Computed values

GGA-PBEsol predicts that TaHfRu6 (P4/mmm) (remark: without LO-TO splitting) has a highest Γ-point phonon frequency of 209 cm^-1.